Simulation summary

RuIrSi4 (R-3m), on the lattice of RuCoSi4; PBEsol; average nearest-neighbor distance: 2.364 Å; mean distance between the iridium site and the 8 closest atoms: 2.388 Å
Li4VH4 (I4/m); LDA (remark: not the ground state); theoretical band gap: 0.0 eV